Relaxed structures from a DFT study of Si on Ga's site at the Ga core of the 30° Shockley partial in GaP (F-43m)

They can include metastable forms and reference structures, such as a clean host or a free molecule. Learned potentials proposed many of the starting structures, and made any amorphous part.

The defect in the dipole's cell (Ga287P288Si, charge +1), relaxed in r2SCAN:
576
Lattice="20.6184 -18.908 0.9328 19.5518 18.908 -0.8187 0 0 15.4207" pbc="T T T"
P 12.015 9.044 -0.346
Ga 27.621 9.827 -0.277
P 16.532 5.896 -0.177
Ga 25.435 6.676 -0.2
P 18.739 9.034 -0.158
P 25.41 9.031 -0.202
Ga 14.26 9.821 -0.226
Ga 20.966 9.815 -0.152
P 14.286 12.19 -0.201
Ga 16.597 3.54 -0.113
Ga 23.281 3.533 -0.096
P 23.22 5.889 -0.147
Ga 18.763 6.675 -0.146
P 20.968 12.175 -0.118
Ga 16.53 12.968 -0.127
Ga 23.189 12.958 -0.145
P 23.211 15.318 -0.072
Ga 21.182 0.385 0.042
P 16.593 15.331 -0.044
Ga 18.835 16.132 -0.018
P 12.472 -0.443 0.14
Ga 14.628 0.396 0.051
Ga 25.833 -2.746 0.226
Ga 12.494 -2.809 0.277
P 30.411 -3.452 0.383
Ga 10.317 -6.06 0.451
Ga 30.406 -5.848 0.48
P 10.347 -3.746 0.456
P 8.071 -6.741 0.57
Ga 5.863 -2.792 0.688
Ga 32.66 -2.72 0.833
P 5.905 -0.414 0.823
Ga 3.757 0.423 0.929
P 39.638 -0.407 1.06
Ga 37.439 0.402 1.118
P 4.058 2.772 1.156
Ga 6.329 3.541 1.219
P 32.804 -0.326 1.276
P 6.385 5.904 1.319
Ga 33.181 3.59 1.45
P 33.19 5.938 1.48
Ga 8.639 6.659 1.499
P 9.214 -0.604 1.615
P 10.985 2.695 1.624
P 30.945 2.834 1.629
Ga 28.755 6.729 1.607
P 28.745 9.072 1.63
Ga 10.895 9.854 1.557
Ga 13.213 3.529 1.731
P 13.161 5.891 1.657
P 26.555 5.907 1.721
Ga 15.399 6.677 1.736
P 15.385 9.04 1.715
Ga 24.298 9.813 1.735
P 17.723 2.747 1.838
P 24.401 2.749 1.836
Ga 19.945 3.531 1.847
Ga 26.601 3.55 1.772
P 19.882 5.889 1.79
Ga 22.104 6.673 1.781
P 22.078 9.03 1.772
Ga 17.621 9.82 1.768
P 17.637 12.182 1.802
P 24.294 12.169 1.765
Ga 19.868 12.968 1.82
P 28.962 -0.343 1.883
Ga 24.535 0.393 1.932
P 19.918 15.33 1.902
Ga 22.145 16.13 1.884
P 15.651 -0.401 2.032
P 22.327 -0.403 1.97
Ga 11.305 0.372 1.994
Ga 17.862 0.392 1.989
P 18.013 -16.139 2.122
Ga 20.239 -15.34 2.09
P 20.236 -3.544 2.106
Ga 15.779 -2.759 2.132
Ga 22.459 -2.76 2.108
P 20.299 -12.98 2.165
Ga 15.862 -12.189 2.223
Ga 22.532 -12.193 2.175
P 15.865 -9.833 2.245
P 22.555 -9.83 2.202
Ga 18.088 -9.047 2.203
Ga 24.792 -9.047 2.245
P 18.068 -6.688 2.187
P 24.789 -6.679 2.22
Ga 20.292 -5.903 2.171
P 13.574 -3.562 2.222
P 26.993 -3.511 2.199
Si 30.95 0.65 2.231
Ga 13.614 -5.922 2.263
Ga 27.028 -5.887 2.288
Ga 9.19 -2.892 2.308
Ga 29.236 -2.713 2.257
P 29.28 -9.866 2.391
Ga 11.419 -9.075 2.371
P 11.405 -6.726 2.399
P 31.535 -6.67 2.44
Ga 6.957 -5.962 2.511
Ga 33.786 -5.914 2.647
P 6.974 -3.611 2.562
Ga 7.213 0.389 2.63
P 33.838 -3.543 2.729
Ga 36.108 -2.78 2.822
P 2.729 -0.409 2.861
Ga 0.533 0.405 2.918
P 36.328 -0.417 3.022
P 7.498 2.708 3.134
Ga 34.154 0.387 3.152
P 34.26 2.766 3.34
Ga 32.098 6.724 3.427
Ga 9.779 3.443 3.477
P 9.774 5.834 3.458
P 29.861 6.013 3.532
P 12.015 9.042 3.511
Ga 29.862 3.697 3.565
Ga 12.012 6.661 3.56
Ga 14.257 9.827 3.63
Ga 27.632 9.832 3.576
P 14.349 2.741 3.701
P 27.71 2.769 3.698
Ga 16.586 3.529 3.747
P 16.526 5.889 3.68
P 23.226 5.893 3.707
Ga 18.759 6.672 3.711
Ga 25.44 6.686 3.655
P 18.739 9.033 3.697
P 25.415 9.041 3.652
Ga 20.968 9.818 3.704
P 14.277 12.198 3.656
P 20.979 12.181 3.736
Ga 16.521 12.97 3.732
Ga 23.204 12.969 3.71
Ga 27.802 0.398 3.833
P 21.072 2.745 3.783
Ga 23.283 3.535 3.759
P 16.573 15.333 3.821
P 23.256 15.334 3.78
Ga 18.814 16.13 3.841
P 19.006 -0.402 3.908
P 25.618 -0.403 3.891
Ga 14.475 0.391 3.93
Ga 21.211 0.389 3.888
P 21.333 -16.137 4.012
Ga 23.573 -15.34 4.023
Ga 19.116 -2.759 4.025
P 12.231 -0.419 4.038
Ga 16.921 -15.339 4.069
P 16.965 -12.979 4.135
P 23.642 -12.979 4.106
Ga 19.189 -12.19 4.1
P 19.202 -9.83 4.128
Ga 21.431 -9.046 4.126
P 21.415 -6.686 4.107
Ga 16.955 -5.906 4.116
Ga 23.647 -5.906 4.132
P 16.903 -3.549 4.055
P 23.593 -3.546 4.058
Ga 12.441 -2.773 4.137
Ga 25.821 -2.755 4.094
Ga 25.885 -12.2 4.169
P 25.917 -9.832 4.187
Ga 14.761 -9.051 4.184
P 14.74 -6.697 4.174
P 28.174 -6.667 4.242
P 30.452 -3.453 4.247
P 12.547 -9.845 4.266
Ga 28.161 -9.049 4.291
Ga 10.261 -5.902 4.315
Ga 30.416 -5.848 4.334
P 10.222 -3.512 4.327
P 8.062 -6.722 4.426
Ga 5.935 -2.791 4.537
P 6.185 -0.424 4.633
Ga 32.738 -2.747 4.67
Ga 31.02 0.63 4.738
Ga 3.938 0.396 4.751
P 39.572 -0.408 4.93
Ga 37.374 0.401 5.003
P 4.089 2.759 5.001
P 33.054 -0.417 5.069
Ga 6.347 3.53 5.06
P 6.394 5.897 5.162
Ga 33.193 3.625 5.284
P 33.21 5.965 5.336
Ga 8.644 6.66 5.347
P 30.995 2.872 5.417
Ga 10.894 9.856 5.412
P 10.942 2.671 5.504
P 13.149 5.875 5.517
Ga 28.753 6.733 5.489
P 28.744 9.075 5.491
Ga 13.193 3.505 5.596
Ga 26.591 3.554 5.62
P 19.884 5.889 5.644
P 26.552 5.91 5.577
Ga 15.391 6.668 5.591
Ga 22.106 6.671 5.635
P 15.381 9.034 5.568
P 22.077 9.029 5.627
Ga 17.619 9.816 5.621
Ga 24.297 9.809 5.592
P 24.288 12.163 5.626
P 29.073 -0.344 5.709
P 17.728 2.747 5.69
P 24.393 2.748 5.693
Ga 19.949 3.531 5.701
P 17.637 12.179 5.654
Ga 19.869 12.968 5.671
P 19.922 15.33 5.747
Ga 22.15 16.135 5.724
P 15.673 -0.406 5.829
P 22.308 -0.405 5.838
Ga 17.877 0.392 5.81
Ga 24.51 0.391 5.812
Ga 20.228 -15.34 5.949
P 17.999 -16.14 5.984
P 20.293 -12.979 6.021
Ga 22.525 -12.189 6.032
P 18.068 -6.683 6.047
Ga 20.292 -5.902 6.03
P 13.577 -3.567 6.043
P 20.233 -3.544 5.967
Ga 15.781 -2.763 5.971
Ga 22.455 -2.761 5.967
Ga 11.175 0.363 6.044
Ga 15.875 -12.173 6.079
P 15.872 -9.821 6.105
P 22.552 -9.827 6.057
Ga 18.093 -9.04 6.061
Ga 24.79 -9.046 6.103
P 24.788 -6.681 6.074
Ga 13.618 -5.925 6.102
Ga 27.027 -5.888 6.144
P 26.999 -3.518 6.051
Ga 29.237 -2.689 6.09
P 29.281 -9.866 6.243
Ga 11.42 -9.078 6.194
P 11.409 -6.731 6.19
P 31.532 -6.67 6.3
Ga 6.951 -5.974 6.378
Ga 9.158 -2.889 6.377
Ga 33.782 -5.914 6.516
P 6.95 -3.627 6.456
P 33.828 -3.548 6.616
Ga 36.089 -2.767 6.693
P 2.76 -0.402 6.651
Ga 0.556 0.404 6.724
Ga 7.08 0.407 6.686
P 36.256 -0.4 6.922
P 7.46 2.736 7.012
P 9.155 -0.597 7.063
Ga 34.051 0.432 7.056
P 34.235 2.792 7.196
Ga 9.755 3.463 7.346
P 9.765 5.846 7.316
Ga 32.09 6.733 7.282
Ga 29.887 3.589 7.387
P 29.877 5.946 7.381
Ga 12.008 6.664 7.416
P 12.014 9.043 7.366
Ga 27.622 9.826 7.433
P 27.705 2.776 7.539
P 16.532 5.897 7.534
Ga 25.436 6.676 7.515
P 25.41 9.031 7.509
Ga 14.259 9.822 7.486
P 14.285 12.189 7.512
Ga 27.881 0.427 7.615
P 14.373 2.741 7.554
P 21.068 2.742 7.641
Ga 16.597 3.54 7.598
Ga 23.281 3.532 7.618
P 23.221 5.889 7.564
Ga 18.763 6.675 7.566
P 18.738 9.035 7.553
Ga 20.965 9.816 7.559
P 20.967 12.176 7.594
Ga 16.527 12.969 7.584
Ga 23.188 12.959 7.566
P 23.209 15.318 7.639
P 25.672 -0.394 7.722
P 16.59 15.332 7.668
Ga 18.832 16.133 7.693
P 18.969 -0.4 7.771
Ga 14.628 0.396 7.762
Ga 21.183 0.385 7.751
P 21.34 -16.139 7.858
Ga 16.907 -15.339 7.93
Ga 23.58 -15.344 7.867
P 16.887 -3.543 7.913
P 23.599 -3.543 7.911
Ga 19.103 -2.756 7.881
Ga 25.827 -2.748 7.94
P 12.472 -0.443 7.851
P 16.963 -12.978 7.993
P 23.644 -12.983 7.952
Ga 19.188 -12.191 7.958
Ga 25.889 -12.211 8.017
P 19.204 -9.831 7.984
P 25.917 -9.841 8.04
Ga 14.75 -9.045 8.041
Ga 21.432 -9.046 7.983
P 14.725 -6.689 8.033
P 21.418 -6.686 7.962
Ga 16.945 -5.902 7.973
Ga 23.649 -5.904 7.986
Ga 12.495 -2.809 7.988
P 12.528 -9.822 8.123
Ga 28.159 -9.054 8.146
P 28.169 -6.673 8.098
P 30.428 -3.452 8.098
Ga 10.317 -6.06 8.161
Ga 30.407 -5.842 8.19
P 10.347 -3.746 8.167
P 8.071 -6.741 8.28
Ga 5.862 -2.793 8.399
Ga 32.694 -2.705 8.537
P 5.903 -0.415 8.535
Ga 3.754 0.422 8.64
P 39.634 -0.406 8.769
Ga 37.432 0.398 8.829
P 32.869 -0.358 8.941
P 4.057 2.771 8.867
Ga 6.327 3.54 8.93
P 6.384 5.903 9.029
Ga 33.164 3.611 9.155
P 33.203 5.957 9.189
Ga 8.638 6.659 9.21
P 9.213 -0.604 9.327
P 10.985 2.695 9.335
P 30.955 2.885 9.317
Ga 28.759 6.727 9.319
P 28.746 9.072 9.34
Ga 10.893 9.856 9.268
Ga 13.213 3.529 9.442
P 13.161 5.892 9.368
P 26.559 5.902 9.431
Ga 15.399 6.678 9.448
P 15.384 9.042 9.427
Ga 24.3 9.812 9.446
P 17.724 2.747 9.549
P 24.405 2.747 9.546
Ga 26.61 3.543 9.486
P 19.883 5.889 9.501
Ga 22.106 6.672 9.493
P 22.079 9.03 9.482
Ga 17.62 9.821 9.479
P 17.634 12.184 9.514
P 24.295 12.169 9.475
Ga 19.866 12.97 9.532
P 28.891 -0.393 9.583
Ga 24.536 0.389 9.642
Ga 19.947 3.531 9.558
P 19.914 15.332 9.614
Ga 22.142 16.13 9.595
P 15.654 -0.4 9.743
P 22.327 -0.404 9.679
Ga 11.305 0.372 9.704
Ga 17.866 0.392 9.7
P 18.009 -16.142 9.833
Ga 20.234 -15.343 9.801
P 20.235 -3.544 9.816
Ga 15.78 -2.758 9.843
Ga 22.458 -2.761 9.818
P 20.297 -12.983 9.875
Ga 15.867 -12.178 9.933
Ga 22.529 -12.198 9.886
P 22.55 -9.835 9.913
Ga 18.091 -9.042 9.913
P 18.069 -6.684 9.897
P 24.778 -6.691 9.929
Ga 20.292 -5.902 9.881
P 13.575 -3.561 9.932
P 26.973 -3.539 9.907
Ga 29.202 -2.713 9.945
Ga 30.94 0.627 9.941
P 15.87 -9.824 9.956
Ga 24.786 -9.055 9.956
Ga 13.614 -5.92 9.973
Ga 27.013 -5.902 9.998
Ga 9.191 -2.893 10.018
P 29.279 -9.867 10.101
Ga 11.42 -9.073 10.082
P 11.406 -6.725 10.109
P 31.533 -6.669 10.152
Ga 6.959 -5.965 10.222
P 6.975 -3.613 10.273
Ga 7.212 0.389 10.341
Ga 33.784 -5.914 10.361
P 33.837 -3.55 10.446
Ga 36.102 -2.778 10.537
P 2.724 -0.408 10.573
Ga 0.524 0.403 10.631
P 36.334 -0.419 10.741
Ga 34.146 0.366 10.839
P 7.498 2.708 10.845
P 34.248 2.755 11.038
Ga 32.098 6.726 11.134
Ga 9.778 3.443 11.188
P 9.773 5.834 11.169
P 29.861 6.018 11.249
P 12.014 9.043 11.222
Ga 29.882 3.698 11.252
Ga 12.012 6.662 11.27
Ga 14.256 9.828 11.344
Ga 27.635 9.827 11.289
P 14.35 2.741 11.411
P 27.726 2.758 11.403
P 16.527 5.889 11.39
P 23.23 5.891 11.417
Ga 18.759 6.672 11.421
Ga 25.445 6.684 11.364
P 18.74 9.033 11.407
P 25.417 9.039 11.363
Ga 20.968 9.818 11.413
P 14.275 12.2 11.372
P 20.979 12.181 11.446
Ga 16.519 12.971 11.445
Ga 23.204 12.969 11.42
Ga 27.796 0.376 11.522
P 21.076 2.744 11.494
Ga 16.587 3.529 11.457
Ga 23.287 3.532 11.469
P 16.57 15.334 11.536
P 23.256 15.334 11.49
P 19.01 -0.401 11.621
P 25.606 -0.407 11.609
Ga 14.476 0.391 11.641
Ga 21.218 0.388 11.601
Ga 18.81 16.13 11.555
P 21.329 -16.138 11.723
Ga 23.57 -15.342 11.734
Ga 19.118 -2.758 11.736
P 12.232 -0.419 11.749
Ga 16.904 -15.345 11.777
P 16.963 -12.982 11.844
P 23.64 -12.981 11.817
Ga 19.186 -12.193 11.811
P 19.2 -9.832 11.838
Ga 21.429 -9.049 11.836
P 21.412 -6.689 11.818
Ga 16.956 -5.905 11.827
Ga 23.643 -5.91 11.841
P 23.587 -3.551 11.768
P 16.904 -3.548 11.767
Ga 12.441 -2.773 11.847
Ga 25.814 -2.758 11.798
Ga 25.883 -12.202 11.88
P 25.915 -9.835 11.897
Ga 14.762 -9.048 11.895
P 14.741 -6.695 11.885
P 30.439 -3.448 11.945
P 12.548 -9.842 11.978
Ga 28.159 -9.05 12.002
P 28.171 -6.67 11.951
Ga 10.262 -5.904 12.026
Ga 30.41 -5.839 12.041
P 10.223 -3.513 12.037
P 8.064 -6.726 12.137
Ga 5.935 -2.792 12.247
P 6.183 -0.424 12.343
Ga 32.726 -2.739 12.377
Ga 31.005 0.621 12.419
Ga 3.937 0.396 12.461
P 39.566 -0.407 12.649
Ga 37.365 0.4 12.719
P 4.088 2.759 12.712
P 33.048 -0.415 12.783
Ga 6.346 3.53 12.77
P 6.394 5.897 12.873
Ga 33.184 3.617 12.982
P 33.21 5.96 13.042
P 30.992 2.863 13.127
Ga 8.643 6.66 13.058
Ga 10.893 9.858 13.122
P 10.942 2.671 13.214
P 13.149 5.874 13.227
Ga 28.758 6.724 13.205
P 28.746 9.069 13.209
Ga 13.193 3.505 13.306
Ga 26.6 3.55 13.313
P 26.555 5.907 13.288
Ga 15.391 6.667 13.302
Ga 22.107 6.671 13.343
P 15.382 9.033 13.279
P 22.077 9.028 13.336
Ga 17.62 9.815 13.332
Ga 24.297 9.808 13.3
P 24.289 12.163 13.336
P 29.065 -0.344 13.423
P 17.728 2.747 13.4
P 24.399 2.747 13.404
Ga 19.95 3.531 13.41
P 19.885 5.888 13.354
P 17.639 12.178 13.364
Ga 19.87 12.968 13.381
Ga 22.151 16.135 13.434
P 15.674 -0.406 13.539
Ga 17.878 0.391 13.521
Ga 24.517 0.39 13.528
P 19.924 15.33 13.457
P 22.314 -0.405 13.557
P 17.993 -16.141 13.693
Ga 20.223 -15.341 13.66
P 20.291 -12.981 13.732
Ga 22.523 -12.19 13.742
Ga 20.292 -5.903 13.741
P 20.234 -3.544 13.679
Ga 15.781 -2.763 13.682
Ga 22.457 -2.761 13.678
Ga 15.872 -12.175 13.785
P 15.871 -9.822 13.815
P 22.55 -9.829 13.768
Ga 18.092 -9.041 13.771
Ga 24.788 -9.048 13.813
P 18.068 -6.684 13.758
P 24.785 -6.683 13.784
Ga 13.618 -5.926 13.813
Ga 27.023 -5.891 13.85
P 13.577 -3.568 13.754
P 26.992 -3.522 13.757
Ga 29.223 -2.681 13.784
Ga 11.176 0.363 13.754
Ga 11.42 -9.08 13.905
P 11.409 -6.732 13.902
P 29.281 -9.866 13.954
P 31.529 -6.665 14.008
Ga 6.952 -5.975 14.088
Ga 9.158 -2.889 14.086
Ga 33.778 -5.906 14.23
P 6.95 -3.627 14.166
P 33.817 -3.533 14.331
Ga 36.084 -2.766 14.408
P 2.761 -0.402 14.362
Ga 0.558 0.405 14.435
Ga 7.081 0.407 14.395
P 36.241 -0.4 14.653
Ga 34.032 0.438 14.748
P 7.46 2.736 14.722
P 9.155 -0.598 14.772
P 34.231 2.791 14.903
P 9.765 5.846 15.026
Ga 32.092 6.726 14.987
Ga 9.756 3.463 15.057
Ga 29.888 3.569 15.074
P 29.883 5.929 15.107
Ga 12.009 6.664 15.125
P 27.703 2.782 15.25
Ga 27.895 0.44 15.305
P 14.372 2.741 15.264
P 25.691 -0.391 15.449
P 21.068 2.742 15.351
P 18.968 -0.4 15.482
P 21.34 -16.138 15.568
Ga 16.908 -15.341 15.64
Ga 23.581 -15.343 15.577
P 16.886 -3.544 15.624
P 23.604 -3.54 15.624
Ga 19.103 -2.757 15.592
P 16.96 -12.981 15.702
P 23.644 -12.982 15.663
Ga 19.186 -12.192 15.669
Ga 25.89 -12.21 15.728
P 19.204 -9.831 15.694
P 25.917 -9.839 15.75
Ga 21.432 -9.046 15.694
P 14.725 -6.692 15.744
P 21.42 -6.685 15.674
Ga 16.944 -5.903 15.683
Ga 23.652 -5.902 15.697
P 12.528 -9.828 15.835
Ga 14.75 -9.049 15.751
P 28.168 -6.671 15.807
Ga 28.159 -9.054 15.857
